Simulation summary

compound	case	method	mean Bader charge of V [e]	mean Bader charge of Hf [e]	mean Bader charge of O [e]
non-polar orthorhombic (Pbcn) HfO2 with V on 12.5% of the cation sites and compensating vacancies on 3.12% of the cation sites	stress-free, one quasi-random Hf27V4O64 cell	r²SCAN+rVV10	2.36	2.73	-1.30